Task: estimate the r2SCAN result for SrAg(SeO3)2 (C2/c, no. 15).
Answer: nearest neighbours (Se–O) 1.67 Å, nearest neighbours (Ag–O) 2.13 Å and nearest neighbours (Sr–O) 2.59 Å